Crystal	Space group	Method	Result
Co3Te8	R-3	DFT-r2SCAN	electric field gradient V_zz at Co 3.51 ×10²¹ V/m²; EFG asymmetry parameter η at the Co site 0.92; absolute value of the nuclear quadrupole coupling constant of cobalt 35.6 MHz; frequency of the uppermost Co NQR line 6.93 MHz
K2CeAlSi4O12	#15	r²SCAN+U	electric field gradient V_zz at Al -0.83 ×10²¹ V/m²; EFG asymmetry parameter η at the Al site 0.98; absolute value of the nuclear quadrupole coupling constant of aluminum 2.96 MHz; frequency of the uppermost Al NQR line 0.785 MHz
K2Co3S4	Fddd	DFT-r2SCAN	electric field gradient V_zz at K -1.00 ×10²¹ V/m²; EFG asymmetry parameter η at the K site 0.18; absolute value of the nuclear quadrupole coupling constant of potassium 1.45 MHz; frequency of the uppermost K NQR line 0.731 MHz; electric field gradient V_zz at S -4.26 ×10²¹ V/m²; EFG asymmetry parameter η at the S site 0.13
yttrium ruthenium rhodium carbide (YRu2RhC)	#123	DFT-r2SCAN	electric field gradient V_zz at Y -0.71 ×10²¹ V/m²; EFG asymmetry parameter η at the Y site 0.00; electric field gradient V_zz at Ru 5.48 ×10²¹ V/m²; EFG asymmetry parameter η at the Ru site 0.25; absolute value of the nuclear quadrupole coupling constant of ruthenium 60.9 MHz; frequency of the uppermost Ru NQR line 18.1 MHz
Zr-Ag-Zn-Sn compound ZrAgZnSn	#47	DFT-r2SCAN	electric field gradient V_zz at Zr -0.95 ×10²¹ V/m²; EFG asymmetry parameter η at the Zr site 0.72; absolute value of the nuclear quadrupole coupling constant of zirconium 4.06 MHz; frequency of the uppermost Zr NQR line 1.12 MHz; electric field gradient V_zz at Ag 5.95 ×10²¹ V/m²; EFG asymmetry parameter η at the Ag site 0.33
UO2Br	#63	r²SCAN+rVV10	electric field gradient V_zz at Br -13.6 ×10²¹ V/m²; EFG asymmetry parameter η at the Br site 0.19; absolute value of the nuclear quadrupole coupling constant of bromine 102 MHz; frequency of the uppermost Br NQR line 51.2 MHz
potassium lead actinium chloride (KPbAcCl6)	#102	r²SCAN+rVV10	electric field gradient V_zz at K 0.77 ×10²¹ V/m²; EFG asymmetry parameter η at the K site 0.28; absolute value of the nuclear quadrupole coupling constant of potassium 1.13 MHz; frequency of the uppermost K NQR line 0.572 MHz; electric field gradient V_zz at Pb 4.68 ×10²¹ V/m²; EFG asymmetry parameter η at the Pb site 0.78
Ba2InGa2As4	C2/m	r²SCAN+rVV10	electric field gradient V_zz at Ba 2.29 ×10²¹ V/m²; EFG asymmetry parameter η at the Ba site 0.87; absolute value of the nuclear quadrupole coupling constant of barium 13.1 MHz; frequency of the uppermost Ba NQR line 7.32 MHz; electric field gradient V_zz at In 14.9 ×10²¹ V/m²; EFG asymmetry parameter η at the In site 0.02